DFT results

TASK run on Ga_Al centre near the interface of Al₂O₃-capped GaN(0001), 1.1 Å inside the a-Al₂O₃ layer, measured from interface 2 with the N-face (0001̄) of GaN, site bonded to 1 N atoms and 4 O atoms (remark: one site in one model; one charge is only metastable; the same calculation in HSE06 missed its lab check) finished: thermodynamic charge-state transition energy (+1/0) from the valence band top of GaN = -0.60 eV
r2SCAN run on nitrogen vacancy near the interface of (11̄00)-oriented GaN with SiO₂, depth in GaN = 0.5 Å relative to interface 1, first-shell neighbours 3×Ga, 1×Si (remark: one site in one model; the defect moves or rebonds away from this site; includes a wider rearrangement of the stack; the same calculation in HSE06 missed its lab check) finished: thermodynamic charge-state transition energy (+3/+1) from the valence band top of GaN = 1.10 eV
HSE06 run on a Ga dangling bond (backed by three N) with added H near the interface of Si3N4 on the polar faces of GaN, 0.6 Å into the GaN from interface 1, the Ga face, (0001), of GaN against Si3N4 (remark: one site in one model; a lower structure may be missing; the passivant doesn't stay bonded at the defect; a form with H as a separate proton is probably lower; the defect moves or rebonds away from this site; this method missed its lab check) finished: thermodynamic charge-state transition energy (0/-2) from the valence band top of GaN = 3.16 eV
HISS run on nitrogen vacancy near the interface of (0001)-oriented GaN with Al₂SiO₅, 1.5 Å into GaN from interface 1, Ga-face GaN (0001) / Al₂SiO₅, 4-fold Ga coordination (remark: one site in one model; the defect moves or rebonds away from this site; includes a wider rearrangement of the stack; not converged with the cell's size; the same calculation in HSE06 missed its lab check) finished: thermodynamic charge-state transition energy (+3/+1) from the valence band top of GaN = 2.86 eV
HSE06 run on vacancy on the Ga site near the interface of HfO₂ and GaN (0001), 4.2 Å into GaN from interface 2, N-face GaN (0001̄) / HfO₂, 4-fold N coordination (remark: one site in one model; the defect moves or rebonds away from this site; includes a wider rearrangement of the stack; this method missed its lab check) finished: thermodynamic charge-state transition energy (+3/-1) from the valence band top of GaN = 1.36 eV, trap level (+3/-1) below EC of GaN = 1.85 eV, +3/-1 trap level above the valence band edge of amorphous HfO₂ = 2.01 eV, CTL (+3/-1) depth below the a-HfO₂ CBM = 3.55 eV